With DFT (PBE), we obtain for Ga5Al3N8 (P3m1) a volumetric mass density of 4.957 g/cm^3, an average nearest-neighbor distance ⟨d_NN⟩ of 1.931 Å, an a-axis length of 3.183 Å, a length of lattice vector c of 20.67 Å and a ⟨d⟩ from the Ga site to its 4 NNs of 1.961 Å. Calculations on In5AsSb4 (R3m) (on the lattice of Ga5AsSb4) with DFT (PBEsol) (remark: doubtful) yield a DOS within ~0.2 eV of E_F of 0.023 states/eV per atom. With DFT (PBE), we obtain for α-Ti (-1.6% (0001) biaxial strain) a DOS within ~0.2 eV of E_F of 1.081 states/eV per atom, a ⟨v_F⟩ of 2.699 10⁵ m/s, a ΔE vs. the undeformed cell of 5.849 meV/atom and an average in-plane stress (σ_xx + σ_yy)/2 (tensile > 0) of -3.386 GPa. Calculations on TaMoS4 (Pm) with vdW-DF-cx yield a DOS within ~0.2 eV of E_F of 0.453 states/eV per atom. Calculations on NiAs-type NiTe with DFT (PBEsol) yield a ρλ figure of merit for basal-plane transport of 9.518 10⁻¹⁶ Ω m² and a product of resistivity and electron mean free path along the c direction of 6.299 10⁻¹⁶ Ω m². Calculations on CrGe2S3 (Immm) (-2.4% uniaxial strain along [001]) with DFT (PBEsol) yield a DOS within ~0.2 eV of E_F of 0.261 states/eV per atom, a spin polarization around the Fermi energy of 99.40 %, a largest on-site spin moment of 3.505 μ_B, a ΔE vs. the undeformed cell of 2.777 meV/atom and a uniaxial tensile stress (negative in compression) of -1.993 GPa. Calculations on Ag5NiSn2 (Pmm2) (uniaxially strained by +1.6% along [001]) with RPBE yield an atomic volume of 19.2 Å³/atom. Calculations on NaFeO2 (R-3m) with DFT (r2SCAN) yield a net magnetization of 1.25 μ_B/atom. With DFT (PBE), we obtain for Ag2CuSn (Pm) (uniaxially strained by +3.6% along [010]) (remark: doubtful) a ΔE vs. the undeformed cell of 3.533 meV/atom. Calculations on Sn2HfGeAs4 (Cm) with HSE06@PBE yield a computed energy gap of 0.72 eV. Calculations on ferroelectric LiNbO3 (R3c) (-3% [1-100] uniaxial strain, lateral dimensions fixed) with DFT (LDA) (remark: doubtful) yield an electron band mass of 1.11 m_e. Calculations on Ti2NbMoO8 (Pm) with DFT (PBE) yield a ⟨d⟩ from the Ti site to its 6 NNs of 1.985 Å. With PBE+D3(BJ), we obtain for WVS2Te2 (P-6m2) a volumetric mass density of 7.640 g/cm^3, an average nearest-neighbor distance ⟨d_NN⟩ of 2.546 Å, an a-axis length of 3.264 Å, a length of lattice vector c of 13.05 Å and a ⟨d⟩ from the V site to its 6 NNs of 2.658 Å. With mBJ, we obtain for beta-Ga2O3 (C2/m) a computed direct band gap of 4.241 eV. When it is measured, the smallest direct gap is 4.9 eV (β, ARPES). With PBE0@PBE, we obtain for Na2CO3 (C2/m) (+0.75% biaxial strain in the (001) plane) a computed direct band gap of 6.473 eV. Calculations on L10 NiCu (P4/mmm) with DFT (PBE) yield an atomic volume of 11.4 Å³/atom. With DFT (PBEsol), we obtain for Ge2STe (Pm) an a-axis length of 4.175 Å, a lattice parameter b of 3.963 Å, a length of lattice vector c of 5.818 Å, a volumetric mass density of 5.271 g/cm^3, an average nearest-neighbor distance ⟨d_NN⟩ of 2.565 Å and a lattice angle β of the conventional cell of 93.64 °. Calculations on Be3ZnO4 (Amm2) with MACE-MPA-0 (machine-learned potential) yield a bulk modulus B_0 of 158 GPa. Calculations on LiTiWO5 (Amm2) (uniaxially strained by +0.75% along [001]) with DFT (PBE) (remark: doubtful) yield a DOS within ~0.4 eV of E_F of 0.296 states/eV per atom. With EAM (force field), we obtain for Fe6PtAg (P4/mmm) a lowest ω_opt(Γ) (< 0 if imaginary) of 97.37 cm^-1. Calculations on purple plague (AuAl2) (Fm-3m) (-1% uniaxial strain along [111]) with optB88-vdW yield a DOS within ~0.2 eV of E_F of 0.312 states/eV per atom, a ⟨v_F⟩ of 10.90 10⁵ m/s, a ΔE vs. the undeformed cell of 0.811 meV/atom and a uniaxial tensile stress (negative in compression) of -1.284 GPa. With DFT (r2SCAN), we obtain for Zn6S5Se (P3m1) an electron band mass of 0.19 m_e. Calculations on a sheet of BiSb3Te6 (+3% biaxial strain in its plane) with HSEsol yield an IP of 5.67 eV. With PW91, we obtain for In3P2As (Imm2) (remark: doubtful: the gap is so narrow that the bands may be crossed or inverted) a computed direct band gap of 0.054 eV. With PET-OMat-S (machine-learned potential), we obtain for Cd3B2Ge3C2 (P-6m2) (at 3 GPa) an atomic volume of 15.4 Å³/atom. With SevenNet-0 (machine-learned potential), we obtain for Cr2SbTe (P-6m2) (-1.2% (0001) biaxial strain) an atomic volume of 21.5 Å³/atom. With PW91, we obtain for AuSbSSe (Amm2) a DOS within ~0.2 eV of E_F of 0.238 states/eV per atom and a ⟨v_F⟩ of 8.076 10⁵ m/s. With DFT (r2SCAN), we obtain for CaIn2 (P63/mmc) (-1.2% (0001) biaxial strain) an a-axis length of 4.844 Å, a length of lattice vector c of 7.856 Å, a volumetric mass density of 5.611 g/cm^3, an average nearest-neighbor distance ⟨d_NN⟩ of 3.006 Å, a d_min(Ca–first shell) of 3.209 Å and a maximum first-shell Ca–neighbour separation r_max of 3.928 Å. Experimentally, unstrained CaIn2 (CaIn2 type, P63/mmc) has a = 4.9, c = 7.75 Å. With SevenNet-0 (machine-learned potential), we obtain for ZrMo3N4 (P-3m1) (+1.12% shear, axes [1-100] and [0001]) a ΔE vs. the undeformed cell of 0.440 meV/atom and a tangential stress of 1.181 GPa. Calculations on Mg6TeSO12 (R-3) with DFT (PBEsol) yield an elastic stiffness constant C33 of 223.8 GPa, an elastic stiffness constant C44 of 78.90 GPa, a Poisson's ratio ν_H in the Hill approximation of 0.275, an isotropic aggregate V_P of 7.711 km s⁻¹, a transverse acoustic velocity v_T in polycrystalline form of 4.294 km s⁻¹ and a Θ_D (elastic) of 653.0 K. Calculations on 3C-SiC with RPBE (remark: doubtful: it includes the strain energy of another functional's geometry) yield a ΔE relative to C2 of -707.3 meV/atom. With DFT (PBE), we obtain for ZrTi5N6 (C2/m) an a-axis length of 15.83 Å, a lattice parameter b of 3.051 Å, a length of lattice vector c of 5.284 Å, a volumetric mass density of 5.720 g/cm^3, an average nearest-neighbor distance ⟨d_NN⟩ of 2.122 Å and a lattice angle β of the conventional cell of 109.4 °.